First-principles data

Calculations on Ta3RhPt2 (space group P4/mmm) with r2SCAN meta-GGA yield a reflectance (450 nm) of 57 %, a reflectance (550 nm) of 60 %, a reflectance (633 nm) of 60 % and a reflectance (650 nm) of 60 %. With r2SCAN meta-GGA, we obtain for BaCuZn2 (space group R-3m) a reflectance (450 nm) of 40 %, a reflectance (550 nm) of 67 %, a reflectance (633 nm) of 70 % and a reflectance (650 nm) of 70 %. With r2SCAN meta-GGA, we obtain for Y2Ni6Ga (space group C2/m) a reflectance (450 nm) of 52 %, a reflectance (550 nm) of 54 %, a reflectance (633 nm) of 58 % and a reflectance (650 nm) of 59 %. With r2SCAN meta-GGA, we obtain for AgAu4 (space group I4/m) a reflectance (450 nm) of 42 %, a reflectance (550 nm) of 69 %, a reflectance (633 nm) of 92 % and a reflectance (650 nm) of 93 %. Calculations on La2Cu2Zn (space group C2/c) with r2SCAN meta-GGA yield a reflectance (450 nm) of 56 %, a reflectance (550 nm) of 66 %, a reflectance (633 nm) of 67 % and a reflectance (650 nm) of 68 %. Calculations on Pd2Ag3Au (space group Cmmm) with r2SCAN meta-GGA yield a reflectance (450 nm) of 51 %, a reflectance (550 nm) of 55 %, a reflectance (633 nm) of 59 % and a reflectance (650 nm) of 59 %. Calculations on Ta6MoOs (space group I4/mmm) with r2SCAN meta-GGA yield a reflectance (450 nm) of 51 %, a reflectance (550 nm) of 50 %, a reflectance (633 nm) of 57 % and a reflectance (650 nm) of 58 %. Calculations on BaSrSn4 (space group P2/m) with r2SCAN meta-GGA yield a reflectance (450 nm) of 52 %, a reflectance (550 nm) of 50 %, a reflectance (633 nm) of 49 % and a reflectance (650 nm) of 49 %.